Calculated properties

Co₄IrZr [F4̄3m], nickel replacing cobalt (Ni_Co), 1 in every 16 substituted
functional: r2SCAN
density of states within about 0.4 eV of the Fermi level: 1.006 states/eV per atom
spin polarisation near the Fermi level: -56.33 %
net spin moment of the cell: 27.1 μB
largest spin moment on one atom: 1.797 μB

ordered PtS₀.₂SeTe₀.₈ [P3m1], phosphorus replacing selenium (P_Se) (site 2 of 5), 1 in every 15 substituted
functional: rVV10
density of states within about 0.4 eV of the Fermi level: 0.341 states/eV per atom

Pd₂₅Ta₉Si₂ [C2], far configuration
functional: MS-B86bl
density of states within about 0.4 eV of the Fermi level: 0.492 states/eV per atom

Sn₃AgHf₅ [P6₃/mcm], zirconium replacing hafnium (Zr_Hf) (7-fold site), 1 in every 20 substituted
functional: PBEsol
density of states within about 0.4 eV of the Fermi level: 0.687 states/eV per atom

Pd₁₃Pt₂ [P1̄], neutral palladium vacancy (V_Pd) (site 6 of 7), 30-atom supercell
functional: HSE06
density of states within about 0.4 eV of the Fermi level: 1.237 states/eV per atom

YFeSi [P4/nmm]
functional: BLYP
density of states within about 0.4 eV of the Fermi level: 0.857 states/eV per atom

LaIrAl6 [P4/mmm], Zr substituting for La, 1 in 4
functional: r2SCAN
density of states within about 0.4 eV of the Fermi level: 0.309 states/eV per atom

Ru2CoNi3Al6 [P3m1], neutral Al-on-Ru antisite (next to 8 Al, 3 Ni and 3 Ru), 48-atom cell
functional: OFR2
density of states within about 0.4 eV of the Fermi level: 0.441 states/eV per atom

Ru₇Ge₂Si₅ [P4/mmm], aluminum replacing silicon (Al_Si) (site 2 of 3), 20% Al substitution
functional: HISS
density of states within about 0.4 eV of the Fermi level: 0.143 states/eV per atom

Ni₂ZnSe₄ [I4₁/amd], neutral zinc vacancy (V_Zn), 28-atom supercell
functional: LDA
density of states within about 0.4 eV of the Fermi level: 0.625 states/eV per atom

GaCu₄Y [Cmmm]
functional: HSEsol
density of states within about 0.4 eV of the Fermi level: 0.363 states/eV per atom

ordered Hf₀.₅Zr₀.₅AuGe₂ [P4mm], gallium replacing germanium (Ga_Ge) (next to 4 Au and 4 Hf), 1 in every 16 substituted
functional: r2SCAN+SOC
density of states within about 0.4 eV of the Fermi level: 0.414 states/eV per atom

InNi₃ [Pm3̄m]
functional: HISS
density of states within about 0.4 eV of the Fermi level: 0.290 states/eV per atom
spin polarisation near the Fermi level: -12.02 %
largest spin moment on one atom: 0.575 μB

In₉Rh₂Ba [P6/mmm]
functional: MS-B86bl
density of states within about 0.4 eV of the Fermi level: 0.280 states/eV per atom

AgSc₆Te₂ [P6̄2m], neutral silver-on-scandium antisite (Ag_Sc) (4-fold site), 27-atom supercell
functional: HISS
density of states within about 0.4 eV of the Fermi level: 0.625 states/eV per atom

Ir₅Cr [Cmmm], manganese replacing chromium (Mn_Cr), 1 in every 6 substituted
functional: r2SCAN
density of states within about 0.4 eV of the Fermi level: 0.778 states/eV per atom
spin polarisation near the Fermi level: 20.18 %
net spin moment of the cell: 7.944 μB
largest spin moment on one atom: 3.307 μB